First-principles data

r2SCAN+rVV10 gives Hf0.5Zr0.5O2 (polar orthorhombic, No. 29) doped with Y and P on 3.12% and 3.12% of the cation sites respectively (σ = 0, single SQS configuration, Hf15Zr15YPO64) an average Born effective charge of Y of 3.99 e, an average Born effective charge of Hf of 5.23 e, an average Born effective charge of Zr of 5.32 e, an average Born effective charge of P of 4.12 e and an average Born effective charge of O of -2.60 e.